Simulation summary

amorphous multicomponent oxide with In, Ga and Zn cations in a mole ratio of 3:1:1, In atom (bonded to 5 O; 3.32 Å from the defect) at an O vacancy with one H 2.7 Å away (charge -1; as H on metal; the missing O was bonded to 2 In and 1 Ga; the metals nearest to the vacant site are In at 1.5 Å, Ga at 1.7 Å, In at 2.9 Å, Zn at 3.2 Å and In at 3.3 Å) by HSE06 on r2SCAN geometries (remark: such values missed their lab check, which had only other elements; a learned potential made the glass; metals trap two of the electrons, and in HSE06 such forms are almost never as stable as charge +1; includes a lasting rearrangement of the glass) => ¹¹⁵In quadrupolar coupling constant C_Q 165 MHz
amorphous In-Zn oxide (In:Zn = 5:1), In atom (bonded to 5 O at 2.07 to 2.24 Å), defect-free, quenched sample 6 by r2SCAN with semicore states (remark: such values missed their lab check, which had only other elements; a learned potential made the glass) => ¹¹⁵In quadrupolar coupling constant C_Q 355 MHz
amorphous In-Ga-Zn oxide (In:Ga:Zn = 2:3:1), In atom (bonded to 5 O; to 6 O without the defect; 2.35 Å from the defect) at an O vacancy holding one H (charge -1; as H on metal; the missing O was bonded to 3 In and 1 Ga; nearest metals Ga at 2.0 Å, In at 2.3 Å, In at 2.3 Å, In at 2.4 Å and Ga at 2.8 Å) by LAK on r2SCAN geometries (remark: such values missed their lab check, which had only other elements; a learned potential made the glass; it may ionize in a larger cell; metals trap two of the electrons, and in HSE06 such forms are almost never as stable as charge +1; includes a lasting rearrangement of the glass) => ¹¹⁵In quadrupolar coupling constant C_Q -319 MHz
amorphous multicomponent oxide with In, Ga and Zn cations in a mole ratio of 5:1:3, In atom (bonded to 5 O; 3.75 Å from the defect) at interstitial H (charge -1; as H on metal; nearest metals Zn at 1.7 Å, In at 1.9 Å, Zn at 2.6 Å, In at 3.2 Å and In at 3.3 Å) by HSE06 on r2SCAN geometries (remark: such values missed their lab check, which had only other elements; a learned potential made the glass; usually not the lowest form at this charge; includes a lasting rearrangement of the glass) => ¹¹⁵In quadrupolar coupling constant C_Q -392 MHz
amorphous InGaZnO4 of low density (4.75 g/cm³), In atom (bonded to 5 O and 1 H; to 6 O without the defect; 1.93 Å from the defect) at an O vacancy holding two H (charge 0; as two H on metals; the missing O was bonded to 1 In and 3 Zn; nearest metals Zn at 1.8 Å, In at 1.9 Å, Zn at 2.0 Å, Zn at 3.2 Å and Zn at 3.2 Å) by r²SCAN (remark: such values missed their lab check, which had only other elements; a learned potential made the glass; includes a lasting rearrangement of the glass) => ¹¹⁵In quadrupolar coupling constant C_Q -115 MHz, quadrupolar asymmetry 0.41
amorphous In-Ga-Zn oxide (In:Ga:Zn = 3:2:1), In atom (bonded to 5 O; 3.64 Å from the defect) at interstitial H (charge -1; as H on metal; nearest metals In at 1.8 Å, Ga at 2.5 Å, Zn at 2.7 Å, In at 3.0 Å and Ga at 3.1 Å) by r²SCAN (remark: such values missed their lab check, which had only other elements; a learned potential made the glass; usually not the lowest form at this charge) => ¹¹⁵In quadrupolar coupling constant C_Q 196 MHz, quadrupolar asymmetry 0.25
amorphous InGaO_x (In/Ga = 3/1), In atom (bonded to 6 O at 2.09 to 2.22 Å), defect-free, quenched sample 7 by LAK on r2SCAN geometries (remark: such values missed their lab check, which had only other elements; a learned potential made the glass) => ¹¹⁵In quadrupolar coupling constant C_Q 159 MHz
amorphous In-Ga-Zn oxide (In:Ga:Zn = 2:1:1), In atom (bonded to 6 O; 3.97 Å from the defect) at an O vacancy holding one H (charge +1; as H on metal; the missing O was bonded to 1 In, 2 Ga and 1 Zn; nearest metals Ga at 1.8 Å, Zn at 1.8 Å, In at 2.2 Å, Ga at 2.9 Å and In at 3.7 Å) by LAK on r2SCAN geometries (remark: such values missed their lab check, which had only other elements; a learned potential made the glass) => ¹¹⁵In quadrupolar coupling constant C_Q 137 MHz
amorphous InZnO_x (In/Zn = 1/3), In atom (bonded to 6 O at 2.13 to 2.27 Å), defect-free, quenched sample 6 by LAK on r2SCAN geometries (remark: such values missed their lab check, which had only other elements; a learned potential made the glass) => ¹¹⁵In quadrupolar coupling constant C_Q -126 MHz
amorphous In-Ga-Zn oxide (In:Ga:Zn = 10:1:1), In atom (bonded to 6 O; 3.69 Å from the defect) at an O vacancy with one H 3.1 Å away (charge -1; as H on metal; the missing O was bonded to 4 In; the metals nearest to the vacant site are In at 1.7 Å, In at 1.9 Å, In at 2.2 Å, In at 3.1 Å and In at 3.7 Å) by r²SCAN (remark: such values missed their lab check, which had only other elements; a learned potential made the glass; it may ionize in a larger cell; metals trap two of the electrons, and in HSE06 such forms are almost never as stable as charge +1) => ¹¹⁵In quadrupolar coupling constant C_Q 78 MHz, quadrupolar asymmetry 0.49
amorphous InGaO_x (In/Ga = 2/1), In atom (bonded to 5 O at 2.05 to 2.27 Å), defect-free, quenched sample 8 by r2SCAN with semicore states (remark: such values missed their lab check, which had only other elements; a learned potential made the glass) => ¹¹⁵In quadrupolar coupling constant C_Q -199 MHz
amorphous In-Ga-Zn oxide (In:Ga:Zn = 1:1:2), In atom (with a share of the trapped electrons; neighbours O at 2.17, 2.19, 2.25, 2.43 and 2.57 Å; nearest metal Zn at 2.69 Å; 1.89 Å from the defect) at an O vacancy (charge 0; the missing O was bonded to 2 In and 2 Zn; nearest metals Zn at 1.6 Å, In at 1.9 Å, In at 2.4 Å, Zn at 2.6 Å and Ga at 3.3 Å) by r²SCAN (remark: such values missed their lab check, which had only other elements; a learned potential made the glass) => ¹¹⁵In quadrupolar coupling constant C_Q -132 MHz, quadrupolar asymmetry 0.73
amorphous InZnO_x (In/Zn = 1/1), In atom (bonded to 6 O; 3.23 Å from the defect) at interstitial H (charge -1; as H on metal; nearest metals In at 1.9 Å, In at 2.0 Å, In at 2.6 Å, In at 3.2 Å and In at 3.5 Å) by LAK on r2SCAN geometries (remark: such values missed their lab check, which had only other elements; a learned potential made the glass; usually not the lowest form at this charge) => ¹¹⁵In quadrupolar coupling constant C_Q 229 MHz
glassy In₂O₃, In atom (bonded to 6 O at 2.15 to 2.38 Å) (the lower in coupling of 2 such), defect-free, quenched sample 5 by LAK on r2SCAN geometries (remark: such values missed their lab check, which had only other elements; a learned potential made the glass) => ¹¹⁵In quadrupolar coupling constant C_Q -171 MHz
amorphous InGaO_x (In/Ga = 1/1), In atom (bonded to 5 O at 2.07 to 2.28 Å), defect-free, quenched sample 7 by r2SCAN with semicore states (remark: such values missed their lab check, which had only other elements; a learned potential made the glass) => ¹¹⁵In quadrupolar coupling constant C_Q 178 MHz
amorphous In-Zn oxide (In:Zn = 1:2), In atom (bonded to 6 O; 3.47 Å from the defect) at an O vacancy holding one H (charge +1; as H on metal; the missing O was bonded to 4 Zn; nearest metals Zn at 1.9 Å, Zn at 1.9 Å, Zn at 2.0 Å, Zn at 2.5 Å and Zn at 3.5 Å) by HSE06 on r2SCAN geometries (remark: such values missed their lab check, which had only other elements; a learned potential made the glass; the sign means little, as η is near 1) => ¹¹⁵In quadrupolar coupling constant C_Q -234 MHz
amorphous InZnO_x (In/Zn = 2/1), In atom (bonded to 6 O; 2.82 Å from the defect) at interstitial H (charge -1; as a hydroxyl; nearest metals Zn at 2.1 Å, Zn at 2.4 Å, In at 2.7 Å, In at 2.8 Å and In at 2.9 Å) by r²SCAN (remark: such values missed their lab check, which had only other elements; a learned potential made the glass; it may ionize in a larger cell; metals trap two of the electrons, and in HSE06 such forms are almost never as stable as charge +1; the sign means little, as η is near 1) => ¹¹⁵In quadrupolar coupling constant C_Q -188 MHz, quadrupolar asymmetry 0.90
amorphous multicomponent oxide with In, Ga and Zn cations in a mole ratio of 2:1:3, In atom (bonded to 6 O; 3.89 Å from the defect) at interstitial H (charge +1; as a hydroxyl; nearest metals Zn at 2.5 Å, Zn at 2.5 Å, Zn at 2.6 Å, In at 2.7 Å and In at 3.2 Å) by LAK on r2SCAN geometries (remark: such values missed their lab check, which had only other elements; a learned potential made the glass; includes a lasting rearrangement of the glass) => ¹¹⁵In quadrupolar coupling constant C_Q 169 MHz
amorphous In-Ga-Zn oxide (In:Ga:Zn = 1:4:1), In atom (neighbours O at 2.05, 2.08, 2.12, 2.19 and 2.26 Å; nearest metal Zn at 3.04 Å; 2.79 Å from the defect) at an O vacancy (charge +2; the missing O was bonded to 2 In and 1 Ga; nearest metals In at 2.3 Å, Ga at 2.7 Å, In at 2.8 Å, Ga at 3.1 Å and Ga at 3.3 Å) by r²SCAN (remark: such values missed their lab check, which had only other elements; a learned potential made the glass) => ¹¹⁵In quadrupolar coupling constant C_Q 171 MHz, quadrupolar asymmetry 0.31